Formula	Case	Theory	Remark	Mean energy of the second-lowest minority-spin Mo d level in the conduction band (above the valence band edge) [eV]	Bottom of the second-lowest minority-spin Mo d level in the conduction band (above the valence band edge) [eV]	Top of the second-lowest minority-spin Mo d level in the conduction band (above the valence band edge) [eV]	Filling of the second-lowest minority-spin Mo d level in the conduction band [%]	Share on Mo of the second-lowest minority-spin Mo d level in the conduction band [%]
Zn-site-doped ZnO (P63mc, [Mo]/([Mo]+[Zn]) = 6.25%, N_Mo = 2.6×10²¹ cm⁻³)	periodically doped with neutral impurities, r2SCAN cell parameters from before doping, excluding SOC	r2SCAN	not checked against measurements	4.32	3.92	5.31	0.0	66
Mo-doped SnO₂ (P42/mnm, 3.12% of Sn sites substituted, 8.6×10²⁰ cm⁻³)	periodically doped with neutral impurities, r2SCAN cell parameters from before doping, excluding SOC	TASK on r2SCAN geometries	not checked against measurements	5.09	5.01	5.31	0.0	65